First-principles data

an Al vacancy near the interface of Si3N4 on the polar faces of Al0.25Ga0.75N, 1.4 Å into the Al0.25Ga0.75N from interface 2, the N face, (000-1), of Al0.25Ga0.75N against Si3N4, at a site bonded to 4 N | HSE06 hybrid DFT (remark: one site in one model; a metastable level; includes a wider rearrangement of the stack; this method missed its lab check) | vertical level above valence band of Al0.25Ga0.75N (charge +3 to +2) 2.32 eV | relaxation energy after the vertical transition (charge +3 to +2) 0.97 eV | vertical level above valence band of Al0.25Ga0.75N (charge +2 to +3) 0.46 eV | relaxation energy after the vertical transition (charge +2 to +3) 0.89 eV | mass-weighted displacement ΔQ between the charge states (+3/+2) 2.8 amu^½ Å
H interstitial near where Al2O3 meets the (0001) face of Al0.25Ga0.75N, 5.0 Å into the Al0.25Ga0.75N from interface 2, the N face, (000-1), of Al0.25Ga0.75N against Al2O3, bonded to 1 N at charge +1, bonded to 2 Al + 1 Ga at charge -1 | HSE06 hybrid DFT (remark: one site in one model; a metastable level; this method missed its lab check) | vertical level above valence band of Al0.25Ga0.75N (charge 0 to -1) 3.17 eV | relaxation energy after the vertical transition (charge 0 to -1) 1.26 eV | vertical level above valence band of Al0.25Ga0.75N (charge -1 to 0) 0.86 eV | relaxation energy after the vertical transition (charge -1 to 0) 1.05 eV | mass-weighted displacement ΔQ between the charge states (0/-1) 1.9 amu^½ Å
O interstitial near SiO2 on both polar faces of Al0.25Ga0.75N, 5.1 Å into the Al0.25Ga0.75N from interface 2, the N face, (000-1), of Al0.25Ga0.75N against SiO2, bonded to 2 Al + 2 Ga at charge +2, bonded to 3 Al at charge -2 | HSE06 hybrid DFT (remark: one site in one model; a metastable level; not converged with the cell's size; this method missed its lab check; includes rebonding) | vertical level above valence band of Al0.25Ga0.75N (charge -1 to -2) 4.21 eV | relaxation energy after the vertical transition (charge -1 to -2) 2.10 eV | vertical level above valence band of Al0.25Ga0.75N (charge -2 to -1) 0.89 eV | relaxation energy after the vertical transition (charge -2 to -1) 1.23 eV | mass-weighted displacement ΔQ between the charge states (-1/-2) 7.8 amu^½ Å